{"compound": "Br2CaHg", "space_group": "R-3m", "method": "DFT (PBEsol)", "computed band gap [eV]": 3.16}